Formula; Space group; Functional; Result
Cs₂PaIBr₅; I4mm; r2SCAN+rVV10; mean atomic volume 39.1 Å³/atom
SrNiIn₂ intermetallic; Cmcm; r2SCAN; "ε2 at 3 eV excluding the intraband (Drude) term 6.3; ε2 at 5 eV excluding the intraband (Drude) term 5.2"
K₂Hf(OH)₆; R3̄; r2SCAN+rVV10; "electron effective mass in the ab plane 0.49 mₑ; electron effective mass along [001] 0.47 mₑ"
V₂Pd₅Pt₅ intermetallic; C2/m; r2SCAN; magnitude of the V spin magnetic moment with spin-orbit coupling 1.20 μ_B
SrAu₁₀Zn₂ intermetallic; Fmmm; r2SCAN; "ε2 at 0.5 eV excluding the intraband (Drude) term 93; ε2 at 0.75 eV excluding the intraband (Drude) term 64; ε2 at 1 eV excluding the intraband (Drude) term 49; ε2 at 1.25 eV excluding the intraband (Drude) term 39; ε2 at 1.5 eV excluding the intraband (Drude) term 28; ε2 at 2 eV excluding the intraband (Drude) term 12"
ThMnPN; P4/nmm; r2SCAN; total magnetic moment per atom 0.00 μB per atom
Ca₂Zn₃Ga₅ intermetallic; Ibam; r2SCAN; "unscreened Drude ħω_p 5.06 eV; minimum Drude plasma frequency over polarization directions 4.54 eV; lowest plasmon energy ħω_pl 13.16 eV; LSPR quality factor −ε′/ε″ (λ = 633 nm) 0.05; solar absorptance of an opaque sample 39 %; luminous transmittance T_lum for a 10 nm thin film 18 %"
iridium sulfide Ir₂S₃; R3̄c; r2SCAN; "pressure coefficient of the band gap dE_g/dP 6.4 meV/GPa; theoretical volumetric deformation potential of the energy gap -1.15 eV; theoretical dE_g^dir/d ln V -1.53 eV; bulk modulus 179 GPa"